DFT results

LAK gives spinel Cr2FeS4 in Fd-3m (at 5 gigapascals) a calculated band gap E_g of 0.00 eV. LDA gives V5C2N3 in R-3m (at 8 gigapascals) an electronic DOS in a window of about ±0.2 eV centered on the Fermi energy of 0.610 states/eV per atom. Experiment gives NiO (R-3m) an ordered moment of 2 μB (rhombohedral, for Ni, neutron diffraction). WC gives NiO in R-3m a highest spin moment of any atom of 1.356 μ_B. LDA gives BiPS4 in I-4 (with the lattice vectors of InPS4) a mean nearest-neighbor separation of 2.145 angstrom and an average distance from the Bi site to its 4 nearest neighbors of 2.690 angstrom.